DFT results

With DFT-r2SCAN, we obtain for N at the Σ27 (115)[1-10] symmetric tilt grain boundary in fcc Cu (most stable site, one solute atom per 1.00 nm²) a distance between the nitrogen solute and its closest copper neighbor of 1.92 angstrom, a Bader charge of the N solute of -1.24 e and a Voronoi cell volume of the N solute of 7.6 Å³.